Simulation summary

monolayer MoS₂ with an adsorbed Sn_2 cluster, most favorable adsorption geometry found, cluster unreacted with the surface by r2SCAN+rVV10 (remark: this method missed its lab check) → binding energy per atom relative to isolated adatoms (positive = bound) 0.77 eV, E_detach (one atom to an isolated adatom) 1.55 eV, cluster binding energy per atom with respect to atoms in vacuum (> 0 if bound) 1.96 eV